Relaxed structures from a DFT study of interstitial O near the interface of amorphous ZrO2 on amorphous Al2O3

They can include metastable forms and reference structures, such as a clean host or a free molecule. Learned potentials proposed many of the starting structures, and made any amorphous part.

A periodic cell (Al52O159Zr40, charge -2), relaxed in r2SCAN:
251
Lattice="11 0 0 0 11 0 0 0 23.5601" pbc="T T T"
O 0.65 4.448 0.118
Zr 10.989 6.493 0.262
Zr 1.115 9.477 0.288
O 2.309 0.153 0.439
Zr 4.557 2.277 0.418
O 3.9 5.334 0.38
O 6.836 7.23 0.447
O 9.561 3.049 0.528
Zr 8.058 1.763 0.776
Zr 4.373 9.993 0.954
O 9.713 8.009 1.125
Zr 7.857 8.861 1.115
O 4.235 7.717 1.345
O 8.446 10.897 1.403
O 7.425 5.016 1.517
O 1.249 7.715 1.545
O 0.853 1.907 1.605
Zr 5.37 5.767 1.821
O 6.133 9.793 1.806
O 4.237 1.055 1.959
O 4.968 3.658 2.022
O 10.187 5.651 2.108
Zr 10.97 3.732 2.166
O 0.499 10.029 2.223
O 6.873 1.632 2.516
O 3.109 9.798 2.553
Zr 2.014 0.598 2.732
O 1.635 4.276 3.027
Zr 10.629 8.238 2.956
Zr 2.94 7.858 3.196
O 8.431 9.036 3.151
Zr 8.319 5.351 3.325
O 3.934 6.093 3.336
O 6.703 6.741 3.312
Zr 7.353 10.836 3.435
Zr 5.162 2.367 3.599
O 9.489 3.563 3.615
O 1.201 7.035 3.982
O 3.295 1.554 4.119
O 9.019 0.715 4.237
O 6.949 3.952 4.208
O 9.428 6.99 4.308
O 0.963 0.762 4.456
O 6.079 9.617 4.502
Zr 2.683 4.9 4.573
O 4.413 3.871 4.765
Zr 7.492 7.962 4.866
O 10.986 9.058 4.857
O 3.463 8.45 5.026
O 6.489 1.447 5.076
Zr 8.335 2.522 5.056
Zr 10.389 10.854 5.545
O 1.748 3.36 5.611
O 7.536 6.012 5.716
O 8.564 9.562 5.736
Zr 0.125 7.147 5.805
Zr 2.359 1.4 5.985
Zr 5.855 4.769 6.033
O 1.724 5.864 6.151
Zr 4.781 9.439 6.156
O 4.193 0.419 6.332
O 10.063 1.972 6.292
O 10.245 5.379 6.421
O 4.245 5.963 6.505
O 6.469 8.297 6.639
O 7.772 3.518 6.724
O 1.343 10.842 6.753
O 4.946 3.23 7.239
Zr 0.746 4.119 7.232
O 1.063 8.044 7.389
Zr 5.784 1.367 7.549
O 7.811 0.775 7.614
Zr 8.492 5.346 7.586
Zr 7.875 9.54 7.647
O 9.986 10.465 7.608
Zr 2.904 6.877 7.755
O 1.659 2.346 7.924
O 8.995 7.508 7.855
O 3.721 8.755 7.944
O 6.447 5.284 8.026
O 5.861 10.303 7.99
Zr 9.562 1.6 8.27
O 10.054 3.736 8.437
Zr 0.803 9.857 8.438
O 1.563 5.421 8.554
O 4.017 0.989 8.937
Zr 5.149 4.16 9.097
O 6.2 2.356 9.338
O 0.096 0.776 9.522
O 4.167 6.029 9.453
O 8.632 5.574 9.614
O 8.51 9.471 9.609
Zr 4.353 10.033 9.561
Zr 2.284 1.794 9.844
O 3.24 3.657 9.775
O 2.23 10.425 9.836
Zr 9.48 7.48 9.933
O 0.116 8.7 10.011
O 8.972 2.173 10.117
O 5.861 8.492 10.15
O 2.35 7.413 10.166
Zr 2.153 5.342 10.512
Zr 9.638 4.057 10.649
O 0.881 3.714 10.722
O 5.804 10.948 10.794
O 10.688 6.053 11.105
Zr 4.563 7.254 11.087
O 5.588 4.019 11.15
Zr 7.332 9.673 11.221
Zr 5.674 1.883 11.313
O 3.727 9.092 11.434
Zr 10.268 0.844 11.47
Zr 1.613 8.952 11.524
O 3.724 1.717 11.551
O 8.47 7.835 11.588
O 1.342 1.472 11.84
O 8.289 0.395 11.947
O 8.242 4.439 12.187
O 3.252 5.948 12.19
O 6.208 6.526 12.213
O 10.175 2.74 12.252
O 0.025 10.093 12.264
Al 6.52 4.788 12.367
Al 0.884 3.171 12.479
Al 10.814 6.293 12.888
O 1.18 7.476 12.902
Al 2.816 1.269 13.053
O 6.54 2.156 13.094
Al 7.606 7.302 13.111
O 7.039 9.041 13.136
O 0.677 4.786 13.281
O 2.198 10.529 13.438
Al 8.255 1.413 13.515
O 9.146 6.303 13.695
O 4.374 0.635 13.847
O 10.028 0.809 13.831
O 2.122 2.855 13.792
Al 2.757 6.681 13.807
O 3.666 8.22 14.04
O 6.607 4.629 14.127
Al 0.415 10.605 14.07
Al 8.4 4.545 14.186
Al 3.711 10.001 14.387
O 8.793 2.847 14.513
O 7.299 0.378 14.563
O 4.33 5.896 14.629
Al 5.737 1.458 14.689
Al 7 9.68 14.763
Al 1.556 4.265 14.945
O 6.848 7.26 14.875
Al 4.979 7.541 15.145
Al 10.338 2.039 15.238
O 1.752 6.126 15.183
O 0.087 9.34 15.196
O 0.838 0.9 15.424
Al 5.3 4.638 15.355
O 5.359 9.427 15.351
O 5.034 2.923 15.594
O 10.968 3.742 15.666
O 8.309 9.131 15.823
O 8.411 5.152 15.994
O 3.241 10.496 16.02
Al 8.221 7.238 16.081
O 5.748 0.796 16.357
O 9.96 6.995 16.401
O 9.446 1.18 16.525
O 2.586 4.294 16.469
Al 0.075 8.346 16.583
Al 1.887 0.352 16.716
Al 10.203 5.115 16.694
Al 9.13 10.412 16.7
O 4.429 7.351 16.809
Al 2.194 6.095 17.027
Al 4.761 10.509 16.995
O 5.82 5.03 17.076
Al 5.206 2.183 17.368
O 1.593 7.83 17.353
Al 7.545 4.588 17.517
O 6.995 2.815 17.649
O 2.225 1.728 17.681
O 0.598 5.537 17.695
O 7.424 7.217 17.685
O 10.377 9.709 17.724
Al 8.302 1.658 17.762
Al 5.677 7.664 17.949
O 7.916 10.932 17.933
Al 2.366 3.421 17.964
O 9.443 4.254 18.094
O 5.573 9.409 18.167
O 2.184 10.303 18.227
O 4.487 0.777 18.365
O 4.179 3.345 18.509
Al 4.871 5.079 18.626
O 3.138 5.647 18.681
Al 1.929 8.714 18.818
Al 6.884 10.15 19.076
O 1.1 3.641 19.22
Al 2.868 0.629 19.251
O 9.006 2.006 19.308
O 7.566 5.098 19.273
Al 0.039 5.13 19.366
O 5.489 6.674 19.373
Al 10.667 10.413 19.396
Al 7.965 6.899 19.483
O 0.691 0.751 19.685
O 9.708 6.766 19.746
Al 8.731 3.776 19.764
O 7.618 8.748 19.802
O 0.53 8.966 19.9
O 3.013 8.023 19.979
O 6.658 0.378 20.36
O 2.694 2.015 20.381
Al 0.935 2.312 20.373
O 5.289 4.446 20.382
Al 2.8 6.215 20.418
O 1.04 6.256 20.382
Al 3.885 3.268 20.499
O 9.366 10.713 20.559
Al 8.219 1.241 20.73
Al 10.928 7.564 20.733
O 3.671 10.601 20.661
O 10.138 4.206 20.757
O 7.763 2.996 21.062
Al 5.734 6.047 21.126
O 2.91 4.571 21.303
O 7.308 6.883 21.31
Al 3.879 8.886 21.263
Al 5.152 0.318 21.39
O 4.961 2.24 21.526
Al 7.158 8.62 21.504
O 4.261 6.922 21.726
O 5.569 9.319 21.687
Al 6.293 3.425 21.808
O 0.383 2.403 22.081
Al 9.457 10.558 22.314
O 0.001 8.121 22.434
O 8.44 0.977 22.487
O 6.311 5.02 22.546
Al 10.269 3.834 22.561
O 8.293 9.271 22.665
O 9.357 5.496 22.942
O 1.902 6.376 22.959
O 3.079 8.871 22.96
O 10.997 10.933 23.039
Al 2.43 4.598 23.054
O 5.019 0.37 23.172
Al 1.24 1.541 23.427
O 2.704 2.806 23.388
Al 7.665 5.767 23.399
Al 3.48 7.05 23.382
O 6.498 2.669 23.465

A periodic cell (Al52O159Zr40), relaxed in HSE06:
251
Lattice="11 0 0 0 11 0 0 0 23.5601" pbc="T T T"
Al 3.28 7.131 0.124
O 0.714 4.523 0.175
Zr 0.026 6.565 0.17
Zr 4.645 2.23 0.438
O 7.154 7.297 0.437
Zr 1.119 9.472 0.409
O 9.612 3.087 0.538
O 2.307 0.152 0.6
O 3.738 5.41 0.575
Zr 8.143 1.773 0.805
Zr 8.07 8.931 1.048
O 10.12 8.292 1.059
Zr 4.499 9.969 1.078
O 1.671 7.554 1.275
O 8.596 10.94 1.423
O 4.385 7.747 1.462
O 7.403 5.027 1.591
O 0.871 1.957 1.7
O 6.329 9.798 1.761
Zr 5.319 5.754 1.933
O 4.347 1.053 2.006
O 4.996 3.644 2.013
O 10.217 5.866 2.117
Zr 0.011 3.826 2.18
O 0.764 9.813 2.397
O 6.962 1.604 2.57
O 3.324 9.849 2.713
Zr 2.091 0.587 2.779
O 1.591 4.332 3.138
Zr 10.635 8.062 3.075
O 8.504 8.938 3.11
Zr 2.974 7.914 3.269
Zr 8.282 5.352 3.389
O 3.92 6.118 3.404
O 6.647 6.704 3.385
Zr 7.432 10.781 3.44
Zr 5.193 2.36 3.601
O 9.483 3.614 3.567
O 1.242 7.101 3.924
O 3.307 1.571 4.133
O 9.073 0.732 4.192
O 6.952 3.933 4.206
O 9.387 6.955 4.392
O 0.992 0.728 4.478
O 6.073 9.582 4.465
O 4.431 3.89 4.707
Zr 2.689 4.961 4.652
Zr 7.467 7.957 4.871
Zr 8.354 2.504 5.004
O 10.886 8.964 4.976
O 6.497 1.446 5.118
O 3.475 8.387 5.149
Zr 10.399 10.838 5.526
O 8.474 9.677 5.648
O 1.838 3.384 5.689
O 7.521 5.994 5.708
Zr 2.335 1.391 5.982
Zr 5.854 4.742 5.989
Zr 10.921 7.153 6.07
O 1.619 5.923 6.167
Zr 4.792 9.454 6.155
O 4.146 0.416 6.324
O 10.014 1.937 6.274
O 10.229 5.18 6.302
O 4.165 5.879 6.466
O 7.744 3.492 6.675
O 6.517 8.335 6.652
O 1.278 10.867 6.785
O 4.902 3.257 7.196
Zr 0.757 4.131 7.238
O 1.124 8.095 7.443
Zr 5.743 1.414 7.482
Zr 8.52 5.262 7.517
O 9.412 7.31 7.641
Zr 7.816 9.727 7.572
O 9.916 10.469 7.581
O 7.778 0.829 7.666
Zr 2.892 6.902 7.674
O 1.571 2.316 7.936
O 5.826 10.36 7.934
O 6.45 5.287 7.968
O 3.785 8.73 7.961
Zr 9.567 1.623 8.254
O 10.027 3.74 8.419
O 1.577 5.451 8.545
Zr 0.73 9.874 8.457
O 4.013 1.017 8.934
Zr 5.122 4.234 9.023
O 6.173 2.427 9.235
O 4.109 6.057 9.44
O 10.992 0.732 9.527
O 8.614 5.593 9.543
O 8.365 9.265 9.474
Zr 4.311 10.044 9.544
Zr 2.246 1.772 9.802
O 3.245 3.626 9.776
O 2.192 10.431 9.793
Zr 9.459 7.453 9.911
O 0.066 8.694 10.027
O 8.97 2.2 10.118
O 5.766 8.517 10.169
O 2.303 7.393 10.303
Zr 2.178 5.322 10.483
O 0.842 3.748 10.648
Zr 9.613 4.087 10.62
O 5.805 10.962 10.704
Zr 5.545 1.899 11.102
O 5.598 4.057 11.061
O 10.609 6.082 11.101
Zr 4.472 7.29 11.089
Zr 7.273 9.627 11.18
O 3.659 9.123 11.441
Zr 10.156 0.891 11.463
O 3.653 1.581 11.486
O 8.443 7.87 11.59
Zr 1.556 8.946 11.567
O 1.256 1.46 11.764
O 8.182 0.362 11.882
O 8.244 4.487 12.12
O 3.259 5.92 12.207
O 6.166 6.583 12.194
O 10.924 10.114 12.242
O 10.177 2.765 12.267
Al 6.525 4.852 12.261
Al 0.882 3.206 12.373
O 6.392 2.092 12.925
Al 10.766 6.294 12.867
Al 2.668 1.228 12.954
O 1.128 7.467 13.013
Al 7.545 7.366 13.113
O 0.665 4.806 13.222
O 6.957 9.116 13.153
O 2.083 10.419 13.368
Al 8.034 1.329 13.488
O 2.241 2.96 13.525
O 9.095 6.336 13.687
O 9.731 0.715 13.801
Al 2.748 6.58 13.811
O 4.154 0.661 13.887
O 6.622 4.662 14.023
Al 0.261 10.651 13.988
Al 8.403 4.571 14.113
O 3.526 8.186 14.159
Al 5.557 1.533 14.416
O 8.601 2.828 14.397
Al 3.52 10.009 14.451
O 6.968 0.464 14.699
O 4.381 5.894 14.678
O 0.83 1.227 14.822
Al 6.824 9.69 14.833
Al 1.506 4.053 14.851
O 6.764 7.35 14.906
Al 10.169 2.114 14.999
Al 4.893 7.562 15.2
Al 5.414 4.649 15.288
O 1.949 5.794 15.255
O 5.146 9.512 15.434
O 10.799 9.66 15.383
O 5.203 2.871 15.526
O 10.793 3.816 15.465
O 8.209 9.184 15.816
O 8.414 5.211 15.964
O 2.958 10.745 15.985
Al 8.198 7.315 16.079
Al 1.987 1.251 16.163
O 2.317 3.095 16.206
O 9.572 1.216 16.414
O 9.978 7.082 16.386
Al 9.301 10.424 16.521
Al 10.22 5.166 16.606
Al 0.038 8.479 16.685
O 4.337 7.398 16.872
Al 2.209 6.246 16.982
O 5.832 4.874 17.063
Al 4.309 10.32 17.18
O 5.166 0.805 17.35
Al 5.458 2.462 17.29
O 1.613 7.918 17.336
O 7.216 2.845 17.519
Al 7.625 4.647 17.501
O 0.698 5.456 17.546
O 1 1.134 17.611
Al 8.493 1.661 17.711
O 7.357 7.161 17.674
O 10.316 9.708 17.808
O 7.994 10.986 17.794
Al 2.462 3.437 17.967
O 3.162 5.192 18.042
Al 5.626 7.658 18.012
O 2.361 1.504 18.086
O 9.558 4.349 18.1
O 5.562 9.393 18.195
O 2.995 10.076 18.473
O 4.309 3.156 18.56
Al 4.863 4.993 18.617
Al 2.144 8.636 18.883
Al 6.944 10.2 18.924
O 1.164 3.547 19.212
O 7.601 5.103 19.239
O 9.105 2.045 19.29
Al 0.111 5.048 19.251
O 5.294 6.59 19.354
Al 8.022 6.923 19.446
Al 10.742 10.426 19.388
Al 2.69 0.406 19.661
O 9.758 6.789 19.652
O 7.686 8.804 19.713
Al 8.793 3.815 19.762
O 0.661 8.966 19.791
O 0.919 0.551 20.046
O 1.132 6.226 20.177
O 3.035 7.92 20.203
O 6.696 0.392 20.284
O 5.324 4.423 20.41
O 2.783 1.98 20.534
Al 1.033 2.299 20.466
O 9.452 10.791 20.528
Al 3.978 3.215 20.595
Al 0.012 7.544 20.589
Al 8.257 1.265 20.692
O 10.215 4.221 20.756
O 3.772 10.586 20.863
O 7.806 3.015 21.028
Al 2.688 6.305 21.035
Al 5.712 6.061 21.157
O 7.273 6.919 21.162
O 2.986 4.522 21.374
Al 7.272 8.65 21.43
Al 3.991 8.824 21.438
Al 5.311 0.245 21.491
O 5.069 2.217 21.617
O 5.693 9.332 21.726
Al 6.38 3.44 21.859
O 4.327 6.94 21.947
O 0.454 2.44 22.151
O 0.057 8.043 22.295
Al 9.547 10.633 22.28
O 8.476 1.012 22.473
Al 10.324 3.859 22.577
O 6.371 5.055 22.573
O 8.43 9.303 22.584
O 1.948 6.346 22.683
O 9.403 5.495 22.966
Al 2.483 4.543 23.141
O 3.133 8.916 23.09
O 0.054 10.947 23.093
O 5.119 0.336 23.26
Al 1.264 1.544 23.532
O 6.584 2.694 23.518
O 2.771 2.777 23.474
Al 7.722 5.717 23.508

A periodic cell (Al52O159Zr40), relaxed in HSE06:
251
Lattice="11 0 0 0 11 0 0 0 23.5601" pbc="T T T"
O 0.712 4.473 0.167
Zr 0.05 6.516 0.326
Zr 1.19 9.51 0.28
Zr 4.629 2.264 0.434
O 4.055 5.36 0.37
O 6.87 7.201 0.448
O 2.392 0.169 0.479
O 9.623 3.035 0.564
Zr 8.121 1.762 0.838
Zr 4.443 10.015 1.035
O 8.743 10.834 0.99
Zr 7.868 8.855 1.095
O 9.697 7.956 1.181
O 4.289 7.748 1.389
O 7.442 5.005 1.54
O 1.238 7.796 1.557
O 0.942 1.941 1.653
O 6.25 9.877 1.824
Zr 5.407 5.774 1.874
O 4.305 1.045 1.983
O 5.006 3.626 2.044
O 10.204 5.608 2.109
Zr 0.044 3.749 2.221
O 0.549 10.09 2.235
O 6.957 1.507 2.533
O 3.162 9.804 2.613
Zr 2.068 0.605 2.763
Zr 10.637 8.376 2.961
O 1.658 4.328 3.123
O 8.455 9.119 3.131
Zr 2.959 7.869 3.239
Zr 8.385 5.363 3.311
O 6.749 6.752 3.316
O 3.939 6.091 3.35
Zr 5.216 2.324 3.583
O 9.54 3.6 3.647
Zr 7.347 10.79 3.659
O 1.16 7.203 3.967
O 3.343 1.542 4.142
O 9.084 0.787 4.168
O 7.001 3.943 4.191
O 9.415 7.024 4.295
O 1.009 0.775 4.481
O 6.001 9.534 4.49
Zr 2.797 4.86 4.647
O 4.5 3.815 4.767
Zr 7.492 7.942 4.861
O 10.866 9.096 4.924
Zr 8.368 2.546 5.031
O 6.553 1.396 5.058
O 3.462 8.386 5.093
Zr 10.382 10.928 5.528
O 8.386 9.77 5.639
O 1.828 3.351 5.685
O 7.53 6.025 5.718
Zr 0.125 7.173 5.776
Zr 2.385 1.382 6.002
Zr 5.914 4.708 6.033
O 1.715 5.879 6.086
Zr 4.781 9.414 6.189
O 10.027 1.973 6.31
O 4.198 0.391 6.356
O 10.261 5.414 6.446
O 4.217 5.856 6.461
O 6.495 8.304 6.632
O 7.793 3.566 6.686
O 1.315 10.872 6.777
Zr 0.741 4.129 7.23
O 4.987 3.201 7.252
O 1.081 8.049 7.357
Zr 5.752 1.34 7.639
Zr 8.494 5.376 7.56
Zr 7.857 9.58 7.621
O 9.935 10.465 7.56
O 7.778 0.809 7.717
Zr 2.909 6.858 7.661
O 8.968 7.562 7.826
O 1.596 2.337 7.961
O 6.447 5.27 8.016
O 3.748 8.697 7.955
O 5.846 10.275 8.004
Zr 9.554 1.609 8.294
O 10.049 3.741 8.439
Zr 0.73 9.852 8.408
O 1.603 5.424 8.507
O 3.98 0.969 8.948
Zr 5.151 4.165 9.089
O 6.155 2.359 9.381
O 0.007 0.733 9.546
O 4.144 6.02 9.459
O 8.634 5.601 9.576
O 8.442 9.484 9.601
Zr 4.308 10.016 9.563
Zr 2.248 1.777 9.832
O 3.252 3.615 9.752
O 2.171 10.4 9.796
Zr 9.416 7.516 9.911
O 0.087 8.657 9.964
O 8.999 2.205 10.155
O 2.336 7.389 10.244
O 5.793 8.508 10.187
Zr 2.212 5.32 10.456
Zr 9.633 4.105 10.633
O 0.893 3.76 10.71
O 5.735 10.957 10.786
O 10.608 6.062 11.104
Zr 4.481 7.287 11.095
O 5.551 4.014 11.155
Zr 7.271 9.695 11.209
Zr 5.587 1.882 11.336
O 3.663 9.118 11.419
Zr 10.157 0.925 11.503
Zr 1.551 8.975 11.478
O 3.653 1.671 11.573
O 8.407 7.868 11.564
O 1.264 1.492 11.834
O 8.157 0.449 11.959
O 8.194 4.443 12.133
O 3.237 5.903 12.195
O 6.152 6.587 12.215
O 10.912 10.102 12.182
O 10.197 2.832 12.303
Al 6.493 4.863 12.292
Al 0.903 3.228 12.444
Al 10.772 6.305 12.846
O 1.13 7.492 12.932
Al 2.685 1.235 13.039
Al 7.572 7.355 13.086
O 6.348 2.002 13.169
O 7.053 9.115 13.157
O 0.753 4.868 13.298
O 2.098 10.422 13.278
Al 8.034 1.322 13.595
O 9.094 6.302 13.646
O 9.845 0.716 13.803
O 2.111 2.888 13.764
Al 2.683 6.644 13.765
O 4.144 0.597 13.948
O 6.574 4.686 14.047
O 3.644 8.145 13.977
Al 0.312 10.527 13.96
Al 8.358 4.534 14.095
Al 3.548 9.919 14.301
O 8.671 2.817 14.445
O 4.213 5.867 14.728
O 7.102 0.373 14.825
Al 5.519 1.32 14.772
Al 6.933 9.598 14.836
Al 1.486 4.213 14.915
O 6.827 7.358 14.882
Al 10.262 2.036 15.048
Al 4.929 7.538 15.142
O 0.118 9.24 15.125
O 0.828 0.941 15.167
Al 5.322 4.65 15.278
O 1.62 6.288 15.292
O 5.231 9.462 15.316
O 5.11 2.922 15.506
O 10.885 3.723 15.54
O 8.345 9.147 15.839
Al 0.534 7.769 15.924
O 2.912 10.197 15.915
O 8.35 5.162 15.953
Al 8.293 7.231 16.04
O 10.041 6.865 16.199
O 9.548 1.21 16.428
Al 1.694 0.289 16.546
O 2.395 4.219 16.506
Al 10.114 4.967 16.65
Al 9.115 10.495 16.649
O 5.082 0.76 16.701
O 4.542 7.513 16.835
O 5.803 4.962 17.031
Al 4.4 10.114 16.981
Al 5.311 2.402 17.207
Al 2.065 5.932 17.198
Al 7.532 4.503 17.45
O 1.646 7.689 17.356
O 7.013 2.738 17.604
O 0.749 10.116 17.613
O 2.271 1.479 17.708
Al 8.58 1.869 17.739
O 7.526 7.241 17.663
O 9.273 3.766 17.809
O 0.398 5.455 17.779
O 7.974 0.1 17.867
O 10.36 10.177 17.938
Al 2.402 3.202 17.977
Al 5.807 7.72 17.969
O 5.666 9.478 18.142
O 4.221 3.247 18.351
O 3.084 10.145 18.35
Al 4.846 5.067 18.577
O 3.119 5.588 18.696
Al 1.948 8.802 18.683
Al 6.989 10.232 18.978
O 7.785 5.118 19.141
O 1.116 3.586 19.192
O 5.496 6.639 19.295
Al 2.687 0.512 19.433
O 9.209 1.907 19.385
Al 8.125 6.925 19.431
Al 0.162 5.17 19.523
Al 8.807 3.712 19.707
O 7.775 8.839 19.695
Al 10.673 10.496 19.715
O 9.844 6.764 19.802
O 0.925 0.662 19.913
O 0.58 9.007 19.884
O 2.978 8.056 19.983
O 6.664 0.426 20.282
O 2.802 2.1 20.257
O 5.285 4.449 20.279
Al 1.015 2.356 20.444
O 1.14 6.263 20.497
Al 2.902 6.272 20.455
Al 8.256 1.223 20.735
Al 3.943 3.32 20.652
O 10.186 4.181 20.736
Al 0.045 7.614 20.782
O 3.706 10.714 20.762
O 9.404 10.752 20.833
O 7.723 2.979 20.892
Al 5.812 6.048 21.039
O 7.342 6.945 21.14
Al 3.908 8.92 21.226
Al 5.26 0.271 21.447
O 2.947 4.601 21.367
Al 7.239 8.671 21.377
O 5.627 9.349 21.54
O 5.011 2.284 21.639
O 4.322 6.922 21.683
Al 6.413 3.389 21.879
O 0.475 2.45 22.122
O 6.463 5.037 22.423
O 8.348 1.134 22.491
O 0.11 8.13 22.488
Al 10.332 3.859 22.624
O 8.265 9.24 22.65
Al 9.343 10.682 22.698
O 9.418 5.492 22.959
O 3.19 8.899 22.964
Al 2.508 4.633 23.131
O 2 6.396 23.097
O 0.075 10.983 23.074
O 5.13 0.347 23.218
O 2.787 2.831 23.424
Al 3.597 7.084 23.388
Al 1.288 1.545 23.485
O 6.574 2.732 23.545
Al 7.724 5.74 23.45
